Calculated properties

Calculations on molecular O2 trapped interstitially in an amorphous In/Ga/Zn oxide, In:Ga:Zn = 2:1:1 (charge -2, as a peroxide ion, with O bonded to Zn at 2.07 Å, In at 2.27 Å, and O bonded to Ga at 1.99 Å, In at 2.25 Å) with DFT-r2SCAN (remark: a learned potential made the glass) yield a bond length d(O-O) of 1.487 angstrom, a maximum harmonic wavenumber ν̃_max of the defect atoms, host held fixed of 864 cm⁻¹ and an average Bader charge of those O atoms of -0.71 e. Calculations on an interstitial O2 molecule in a-InGaO with In:Ga = 3:1 (net charge 0, triplet molecular O2, not bound to a metal through either O) with DFT-r2SCAN (remark: a learned potential made the glass) yield a bond length d(O-O) of 1.212 angstrom, a maximum harmonic wavenumber ν̃_max of the defect atoms, host held fixed of 1521 cm⁻¹ and an average Bader charge of those O atoms of -0.08 e.